First-principles data

Q: What does ωB97M-V//ωB97X-D3(BJ) give for the gas-phase EI fragmentation pathway AsH2 + e⁻ → AsH + H⁺ + 2e⁻ (remark: not checked against measurements)?
A: The thermochemical threshold energy at 0 K is 16.39 eV.

Q: What does r²SCAN+rVV10 give for TaF5 adsorbed on H-terminated Si(111), with one H on each top Si atom (molecular adsorbate, areal density 0.87 nm⁻²)?
A: The deformation energy of the surface is 0.05 eV, the deformation energy of the adsorbate is 0.19 eV, the interaction energy of the deformed adsorbate and surface is -0.70 eV, the nonlocal dispersion term of the adsorption energy is -0.23 eV, the zero-point energy change on adsorption is 0.01 eV and the highest harmonic wavenumber of the adsorbate is 716 cm-1.

Task: estimate the rev-vdW-DF2 result for H loss from adsorbed cyclo[CCCHCHCH] to give adsorbed cyclo[CCCCHCH] and adsorbed H on Sc/Si-terminated ScSi(010) (axes ordered c < a < b) (remark: not checked against measurements).
Answer: reaction energy (each species adsorbed separately) 0.27 eV

Q: What does RPBE give for the Sn–vacancy complex (Sn(Ti)–Va(Ti)) in alpha-Ti (ground-state configuration along the migration path) (remark: a rival form or path lies close; the same calculation in PBEsol missed its lab check)?
A: The lowest principal value of the elastic dipole (positive if it expands the crystal) is -2.9 eV, the middle principal value of the elastic dipole (positive if it expands the crystal) is -1.3 eV and the highest principal value of the elastic dipole (positive if it expands the crystal) is -0.9 eV.

Q: What does LAK on r²SCAN geometries give for an In atom (neighbours O at 2.02, 2.07, 2.08 and 2.18 Å; nearest metal Ga at 2.98 Å; 1.85 Å from the defect) at an O vacancy holding one H (charge 0; as H on metal; the missing O was bonded to 2 In, 1 Ga and 1 Zn; nearest metals In at 1.9 Å, In at 2.1 Å, Zn at 2.2 Å, Ga at 3.3 Å and Ga at 3.4 Å) in amorphous InGaZnO4 (remark: a learned potential made the glass; it may ionize in a larger cell; this form is never the stable one in HSE06)?
A: The net s spin on the atom (in its PAW sphere) is 0.011 electrons, the net p spin on the atom (in its PAW sphere) is 0.016 electrons and the net d spin on the atom (in its PAW sphere) is 0.012 electrons.

Task: estimate the ωB97M-V/SMD//B3LYP-D4 result for the second transition state in the aqueous oxidation of the Si-H bond of SiHF2-H by HO2⁻ (3 further explicit waters, etchant at 1 mol/L, multistep oxidation; at this point: 2 H transfers).
Answer: Si-H Wiberg bond order (bond to the leaving group) 0.86, intrinsic atomic orbital charge on the central Si 1.45 e and intrinsic atomic orbital charge on the leaving H -0.23 e

Task: estimate the r²SCAN with HSE06 band edges result for Al on In's site in wurtzite InN (P63mc) (remark: this method missed its lab check).
Answer: only stable charge 0.00 e

Task: estimate the ωB97X-D3(BJ) result for gaseous CuF(dmap) (name: (1-dimethylamino-2-propoxo)fluorocopper).
Answer: Hirshfeld charge on the Cu atom 0.62 e, Hirshfeld charge on the F atom -0.47 e, Hirshfeld charge on the 1-dimethylamino-2-propoxo ligand -0.15 e, Hirshfeld spin population on the Cu atom 0.70, Hirshfeld spin population on the F atom 0.05 and Hirshfeld spin population on the 1-dimethylamino-2-propoxo ligand 0.25

Task: estimate the PBEsol on HSE06+D3(BJ) geometries result for the model's 54 O atoms bonded to three Hf in the amorphous HfO2 in a stack of amorphous HfO2 on single-layer WSe2 (remark: atoms' shifts narrowly missed their lab check; one small model of the interface).
Answer: mean initial-state O 1s binding-energy shift (relative to the mean line inside the amorphous HfO2) -0.09 eV, lowest initial-state O 1s binding-energy shift (relative to the mean line inside the amorphous HfO2) -0.63 eV and highest initial-state O 1s binding-energy shift (relative to the mean line inside the amorphous HfO2) 0.49 eV

Task: estimate the PBE0-D3(BJ) on r²SCAN+rVV10 geometries result for the reaction Si-C + NH3 → Si-NH2 + H-C of one molecule with one Si-C bond in a-SiOCN containing 11 at.% H (Si40O40N18C10H14 cell) (at one 1.89 Å bond picked for a low transition state, with the attacked Si bonded to 2 O, 1 N and 1 C, and the leaving C to 2 H and 2 Si at angles of 101°, 111° and 118° to the bond) (remark: the glass is a bond-switching model).
Answer: calculated gap of the cell at Γ (before the molecule comes) 6.46 eV, calculated gap of the cell at Γ (with the molecule beside it, before it reacts) 6.35 eV, calculated gap of the cell at Γ (at the transition state) 4.41 eV and calculated gap of the cell at Γ (in the product) 6.42 eV

Q: What does PBEsol on rescaled r²SCAN geometries give for the Si_Cu–S_Cu defect pair in Cu (Fm-3m, #225) (supercell with 108 lattice sites) (remark: the same calculation in r2SCAN missed its lab check on indium's pairs in Cu and Ag)?
A: The binding energy (of the most stable configuration found, positive if they attract) is 0.014 eV.

Task: estimate the HSE06 hybrid DFT result for a Ge-on-N substitution (Ge(N)) in AlN (charge +1, spin 1, about Cs symmetry, nucleus: N with 4 Al at 1.88 to 1.91 Å, 3.24 Å from the atom with the most spin).
Answer: net p spin on the atom (in its PAW sphere) 0.032 electrons

Q: What does r2SCAN meta-GGA give for an O atom (of a hydroxyl; neighbours Zn at 2.01 Å (which has 4 O), Zn at 2.08 Å (5 O), In at 2.25 Å (5 O); H at 0.991 Å; 0.99 Å from the defect) at interstitial H (charge +1; as a hydroxyl; nearest metals Zn at 2.4 Å, In at 2.8 Å, Zn at 2.8 Å, Zn at 2.8 Å and In at 2.9 Å) in amorphous In-Zn-O with In:Zn = 1:5 (remark: not checked against measurements; a learned potential made the glass; includes a lasting rearrangement of the glass; without the cell's charged background, about 0.2 eV higher per unit of positive charge; with the core hole its sign may differ)?
A: The initial-state O 1s binding-energy shift (relative to its element's mean in the defect-free film) is 0.77 eV and the initial-state O 1s binding-energy shift (relative to the same atom without the defect) is 0.50 eV.

Task: estimate the harmonic transition-state theory on optB88-vdW//rev-vdW-DF2 result for the reaction CH3CH* → CH2CH* + H* on Ni(111) (remark: the same calculation in rev-vdW-DF2 missed its lab check on barriers).
Answer: log10 of the forward rate constant in s⁻¹ (200 °C) 7.2, log10 of the forward rate constant in s⁻¹ (300 °C) 8.2, log10 of the forward rate constant in s⁻¹ (400 °C) 8.9 and log10 of the backward rate constant in s⁻¹ (300 °C, per site at unit coverages) 7.7

Task: estimate the PBEsol at r²SCAN's lattice result for the B–C complex (B(C)–C(i)) in 4H-SiC (4H polytype, charge -1, Cs symmetry, local vibrational mode: the highest of 3 found about its light atoms, shared by the defect's C and B).
Answer: harmonic wavenumber 1340 cm-1

Task: estimate the r²SCAN + transition-state theory result for H interstitial in amorphous In-Ga-Zn-O (In:Ga:Zn = 4:1:1) (independent structural model 4 with 174 atoms) (remark: a learned potential made the glass; the activation energy is too high, to judge by measurements).
Answer: log10 of the defect's diffusivity in cm²/s (charge +1, at 100 °C) -19.5, log10 of the defect's diffusivity in cm²/s (charge +1, at 200 °C) -15.5, log10 of the defect's diffusivity in cm²/s (charge +1, at 300 °C) -12.9 and log10 of the defect's diffusivity in cm²/s (charge +1, at 400 °C) -11.1

Q: What does BEEF-vdW on rescaled rev-vdW-DF2 geometries give for F in place of one N atom 4.3 Å below the TiN(100) surface (remark: the same calculation in rev-vdW-DF2 missed its lab check on pure metals)?
A: The substitution energy (F taken from gaseous HF minus ½ H2, N returned to gaseous NH3 minus 3/2 H2) is 1.45 eV.

Q: What does HSE06//r²SCAN+rVV10 give for the reaction HF(g) → HF(surface, split or whole) on wurtzite ZnO(0001) hydroxylated with 5.6 bridging OH per nm², after adsorption of 3.7 HF per nm² (in-plane supercell area: 1.08 nm2) (remark: not checked against measurements; a rebuilt layer, which a real surface needn't reach; the polar slab has an unscreened field)?
A: The mean reaction energy (from zero up to this coverage) is -1.52 eV and the mean reaction energy (from 1.9 per nm² up to this coverage) is -1.40 eV.

Task: estimate the rev-vdW-DF2 result for Br occupying a single Al vacancy 5.5 Å below the γ-TiAl(110) surface with Al termination (indexed on the four-atom unit cell) (remark: this method missed its lab check on pure metals).
Answer: substitution energy (Br taken from gaseous HBr minus ½ H2, Al returned to solid Al) 2.35 eV

Task: estimate the ωB97X-D3(BJ) result for the transition state of the gas-phase oxidative addition Rh(acac) + Si2H6 → Rh(SiH3)2(acac) (singlet path, step 2 of 2; acac: acetylacetonate).
Answer: magnitude of the imaginary frequency 88 cm-1, Rh-H distance (additional bond between the two reactants) 1.68 Å, Rh-H Mayer bond order (additional bond between the two reactants) 0.45 and total Hirshfeld charge on the first reactant's atoms -0.01 e

Q: What does ωB97M-V//ωB97X-D3(BJ) give for the gas-phase electron-impact dissociative ionization e + ZrCl3I → ZrCl3⁺ + I + 2e (remark: not checked against measurements)?
A: The thermochemical threshold energy at 0 K is 11.13 eV.

Task: estimate the r2SCAN meta-GGA result for a La-on-Zr substitution (La(Zr)) in Pb2ZrTiO6 (R3m, #160) (remark: this charge state isn't settled).
Answer: distance from the La atom to its nearest neighbour, O (charge +3) 2.22 Å, displacement of the La atom from the lattice site (charge +3) 0.28 Å, distance from the La atom to its nearest neighbour, O (charge -1) 2.26 Å and displacement of the La atom from the lattice site (charge -1) 0.07 Å

Q: What does a mean-field microkinetic model on r²SCAN+rVV10//rev-vdW-DF2 (worse than guessing on published processes) give for two-step (AB) thermal ALD of Mo on single-crystal Mo(110), A = MoI4, B = O2 (doses: 10 Pa for 2 s then 100 Pa for 10 s, with 5 s purges) (remark: this model missed its lab check; saturation is unsure, as dense layers rebuild the surface; no growth of Mo, with solid MoO2 favoured; that may be false, as this functional puts deposition too far uphill)?
A: The net Mo growth per cycle (100 °C) is 0.00 atoms/nm², the net Mo growth per cycle (200 °C) is 0.00 atoms/nm², the net Mo growth per cycle (300 °C) is 0.00 atoms/nm² and the net Mo growth per cycle (400 °C) is 0.00 atoms/nm².

Q: What does DD-RSH-CAM give for B on Se's site in monoclinic As2Se3 (P21/c) (on the 4e site with 2 As neighbours at a mean 2.41 Å) (remark: a lower state may be missing)?
A: The transition level above valence band (+1/-1) is 0.94 eV and the transition level below conduction band (+1/-1) is 1.25 eV.